First-principles data

Calculations on rhombohedral La₂Si₂Te in R3̄m with DFT-LDA yield a density of electronic states g(E) within roughly 0.2 eV on either side of the Fermi level of 0.366 states/eV per atom.
With DFT-LDA, we obtain for V3N2 in R-3c a density of electronic states g(E) within roughly 0.2 eV on either side of the Fermi level of 0.730 states/eV per atom.
With r²SCAN, we obtain for cubic Ti₃AlC in Pm3̄m (ε_[110] = +1.5%, uniaxial) a density of electronic states g(E) within roughly 0.2 eV on either side of the Fermi level of 0.580 states/eV per atom, a strain energy per atom of 2.433 meV atom⁻¹ and a σ (uniaxial, tension positive) of 3.574 GPa.
With HSE, we obtain for tetragonal CaFe₂Si₂ in I4/mmm (ε_[100] = -2%, uniaxial) a density of electronic states g(E) within roughly 0.2 eV on either side of the Fermi level of 0.399 states/eV per atom, a spin polarisation of the electronic states near the Fermi level of -12.22 % and a max. atomic spin moment ms of 3.010 Bohr magnetons.
Calculations on orthorhombic ZnZr₃ in Pmmn with WC yield a density of electronic states g(E) within roughly 0.2 eV on either side of the Fermi level of 1.010 states/eV per atom.
With r²SCAN+D3(BJ), we obtain for rhombohedral Ta₃MoO₆ in R3 (fixed V₃MoO₆ cell) a density of electronic states g(E) within roughly 0.2 eV on either side of the Fermi level of 0.509 states/eV per atom.
Calculations on cubic CuInSn in F4̄3m with GGA-PBEsol yield a density of electronic states g(E) within roughly 0.2 eV on either side of the Fermi level of 0.363 states/eV per atom, a mean magnitude of the group velocity on the Fermi surface of 11.74 10⁵ m/s, a VRH shear modulus G of 25.44 GPa, a Young's modulus (Voigt–Reuss–Hill average) of 68.42 GPa, an elastic constant C11 of 113.5 GPa and an elastic constant C12 of 53.30 GPa.
Calculations on monoclinic KRbAuBr₃Cl in Pm with HSE yield a density of electronic states g(E) within roughly 0.2 eV on either side of the Fermi level of 0.396 states/eV per atom.
Calculations on Ta2Se3 in P21/m (-2% biaxial strain in the (010) plane) with r²SCAN+SOC yield a density of electronic states g(E) within roughly 0.2 eV on either side of the Fermi level of 0.363 states/eV per atom, a strain energy per atom of 8.035 meV atom⁻¹ and an avg. in-plane stress (+ = tension) of -3.304 GPa.
With AM05, we obtain for tetragonal YCu₃Ge in P4mm (fixed YPt₃Ge cell) a density of electronic states g(E) within roughly 0.2 eV on either side of the Fermi level of 0.625 states/eV per atom.
With GGA-PBEsol, we obtain for Pt7Ni2 in P-31m (+1.6% biaxial strain in the (11-20) plane) a density of electronic states g(E) within roughly 0.2 eV on either side of the Fermi level of 1.602 states/eV per atom, a spin polarisation of the electronic states near the Fermi level of -41.85 %, a max. atomic spin moment ms of 0.895 Bohr magnetons, a strain energy per atom of 8.805 meV atom⁻¹ and an avg. in-plane stress (+ = tension) of 6.066 GPa.
Calculations on trigonal InGa₃Sb₃As in P3m1 with r²SCAN+D3(BJ) yield a density of electronic states g(E) within roughly 0.2 eV on either side of the Fermi level of 0.043 states/eV per atom.
With GGA-PBEsol, we obtain for TiIrCo2 in P4/mmm (on the lattice of TiIrPt2) a density of electronic states g(E) within roughly 0.2 eV on either side of the Fermi level of 1.247 states/eV per atom, a mean magnitude of the group velocity on the Fermi surface of 2.410 10⁵ m/s, a spin polarisation of the electronic states near the Fermi level of -70.75 % and a max. atomic spin moment ms of 1.420 Bohr magnetons.
Calculations on cubic Cu₃SbS₄ in P4̄3m with DFT-LDA yield a density of electronic states g(E) within roughly 0.2 eV on either side of the Fermi level of 0.252 states/eV per atom.
With DFT-LDA, we obtain for tetragonal TiRhPtIn in I4̄m2 a density of electronic states g(E) within roughly 0.2 eV on either side of the Fermi level of 0.518 states/eV per atom and a mean magnitude of the group velocity on the Fermi surface of 2.397 10⁵ m/s.
With HSE, we obtain for trigonal TiNbNi₂Zn₂ in P3̄m1 (ε_[11̄00] = -2%, uniaxial) a density of electronic states g(E) within roughly 0.2 eV on either side of the Fermi level of 0.349 states/eV per atom, a strain energy per atom of 3.560 meV atom⁻¹ and a σ (uniaxial, tension positive) of -4.371 GPa.